harmonic transition-state theory on optB88-vdW//rev-vdW-DF2 predicts that the reaction CO* → C* + O* on Si-terminated CoSi2(111) precovered with 3.6 CO per nm² (supercell area of 1.12 nm²) (remark: the same calculation in rev-vdW-DF2 missed its lab check on clean surfaces' barriers) has a log10 of the forward rate constant in s⁻¹ at 200 °C of -9.2, a log10 of the forward rate constant in s⁻¹ at 300 °C of -5.5, a log10 of the forward rate constant in s⁻¹ at 400 °C of -2.9, a log10 of the reverse reaction rate per site in s⁻¹ at unit coverages and 300 °C of 8.6 and a common logarithm of the reaction probability per surface collision from the gas phase at 300 °C, layer blocking not included of -14.5. r2SCAN gives an interstitial H atom in Ni2Si [Pnma] (another low-lying interstitial site, hydrogen adjacent to 3 nickel and 2 silicon atoms, 1.58 Å from the nearest nickel position in the perfect crystal) (remark: rough, from a coarse k-mesh) a defect relaxation volume of 3.5 Å^3. r²SCAN+rVV10 gives the reaction O-H* + Hf(NMe2)4 → O-Hf(NMe2)3* + HNMe2 (Hf(NMe2)4 = tetrakis(dimethylamido)hafnium) at a full inhibitor layer of bis(dimethylamino)dimethylsilane (bound by SiMe2(NMe2)2 + H* → SiC4H12N* + C2H7N; 1.8 per nm²) on non-crystalline Al2O3 with 7.2 surface OH groups per square nanometer (surface cell area 1.11 nm²) (remark: not checked against measurements; one patch of a glass that a learned potential made; the slab has a lower form) a ΔE, separated reactants → adsorbed products of -1.14 eV and a ΔEr for non-interacting reactants going to non-interacting products of -0.74 eV. HSE06 ΔSCF on r²SCAN+rVV10 geometries gives a C atom (in CH3; bonded to 3 H, and to Si of the surface) of reacted AlMe2(OiPr) (split into C4H10AlO (on O) and CH3 (on Si)) on non-crystalline SiO2 carrying 4.1 OH per nm² of surface (at a coverage of 0.69/nm²) (remark: not checked against measurements; one small patch, and a learned potential made the glass; the surface is metastable, as it has a lower form; other products may be lower) a C 1s core-level shift (CLS) referenced to C coordinated by 3 H and Al in the free Al(CH3)2(OiPr) molecule of 0.64 eV. rev-vdW-DF2//r²SCAN+rVV10 gives the reaction 1/2 F2(g) → F(surface) on TiN(111), with a full layer of O in the places of the next N, after adsorbing 3.2 F per nm² (0.93 nm² supercell) (remark: not checked against measurements; a rebuilt layer, which a real surface needn't reach) a ΔEr averaged over coverage from 0 to this value of -3.92 eV. PBEsol ΔSCF on r²SCAN+rVV10 geometries gives a surface Ru atom (bonded to H and 9 Ru, and to Si of the adsorbate; 1.1 Å below the adsorbate-free surface's top heavy atom) beside reacted SiH3(NiPr2) (split into C6H14NSi (on O and Ru) and 3 × H (on Ru)) on Ru(0001), with a quarter layer of O in hcp hollows (2×2) (coverage 0.99 per nm²) (remark: its lab check passed, but had no case like this; other products may be lower) a binding energy of the Ru 3d5/2 photoemission line (zero at the Fermi level, calibrated using one measured line) of 279.83 eV and an EB(Ru 3d5/2) − EB(substrate Ru 3d5/2) of -0.16 eV. LDA gives Si-doped anatase TiO2 (1 Si replacing Ti per 8 f.u.) (film orientation: (101), biaxial strain: 0%, space group: P-42m, axes: ideal anatase cell) (remark: the same calculation in PBEsol on the r2SCAN+rVV10 structure missed its lab check) a high-frequency dielectric constant along a of 6.42, a clamped-ion permittivity along the b axis of 6.42 and a c-axis electronic dielectric constant of 6.03. ωB97M-V/SMD//B3LYP-D4 with 12 explicit outer waters and a learned potential's vibrations gives the aqueous conversion of [In(C3H4N2)(OH)(H2O)4]²⁺ (octahedral, singlet, ligand bound by 1 ring N, protonated at ring N) to [In(C3H4N2)(OH)(H2O)5]²⁺ (pentagonal bipyramidal, singlet, ligand bound by 1 ring N, protonated at ring N) (balanced by liquid water; ligand, in any protonation state: pyrazole) (remark: not checked against measurements; unsure by about 10 kJ/mol; a structure keeps a stray imaginary mode) a standard Gibbs free energy change at 25 °C of 22.0 kJ mol⁻¹.